DFT results

With DD-PBE0 on HSE06 geometries, we obtain for a silicon–vacancy defect pair (Si_Ge–V_Ge) in rutile germania (charge -3, spin 1/2, about C1 symmetry, nucleus: Ge with 6 O at 1.74 to 1.95 Å, 1.93 Å from the atom with the most spin) (remark: the isotropic part lacks core polarization) an isotropic ⁷³Ge hyperfine coupling a of 9.14 MHz and an axial ⁷³Ge hyperfine coupling b (A∥ = a + 2b) of 0.26 MHz.

With hybrid DFT (HSE06), we obtain for In on Ge's site next to S on Ge's site in diamond-cubic Ge (Fd-3m) (at the measured lattice, charge 0, spin 1/2, about C3v symmetry, nucleus: Ge with 3 Ge at 2.45 Å and 1 S at 2.47 Å, with the most spin, mean of 3 alike) (remark: the cell is far too small for this state; sensitive to the k-mesh; the isotropic part lacks core polarization) an isotropic ⁷³Ge hyperfine coupling a of -55.2 MHz and an axial ⁷³Ge hyperfine coupling b (A∥ = a + 2b) of -5.90 MHz.

Calculations on a germanium–germanium defect pair (Ge_Al–Ge_Al) in alpha-aluminum oxide (R-3c) (charge +1, spin 1/2, about C3 symmetry, nucleus: Ge with 3 O at 1.89 Å, part of the defect and with the most spin) with DD-PBE0 on HSE06 geometries (remark: this charge is never the stable one; the isotropic part lacks core polarization) yield an isotropic ⁷³Ge hyperfine coupling a of -1598 MHz and an axial ⁷³Ge hyperfine coupling b (A∥ = a + 2b) of -4.18 MHz.

With PBEsol on HSE06 geometries, we obtain for substitutional palladium on the silicon site in zinc blende Si0.5Ge0.5 (an ordered alloy, charge +1, spin 1/2, about C3v symmetry, nucleus: Ge with 4 Si at 2.40 to 2.41 Å, 7.96 Å from the atom with the most spin, mean of 3 alike) (remark: sensitive to the k-mesh; the isotropic part lacks core polarization) an isotropic ⁷³Ge hyperfine coupling a of -3.55 MHz and an axial ⁷³Ge hyperfine coupling b (A∥ = a + 2b) of -0.75 MHz.